Computed values

Crystal; Space group; System; Theory; Result
cubic hafnium nitride; Fm-3m, cubic; added Os atom, N-site kick-out, with the displaced N kept in the cell; DFT-r2SCAN; "Bader charge on Os -1.58 e; magnetic moment on the Os atom 0 μ_B; defect relaxation volume 28.7 Å³; shortest Os-N interatomic distance 1.95 angstrom; shortest Os-Hf interatomic distance 2.38 angstrom"
hexagonal titanium diboride; P6/mmm, hexagonal; Os_B; DFT-r2SCAN; "Bader charge on Os -1.47 e; magnetic moment on the Os atom 0 μ_B; defect relaxation volume 19.0 Å³; shortest Os-B interatomic distance 1.97 angstrom; shortest Os-Ti interatomic distance 2.47 angstrom"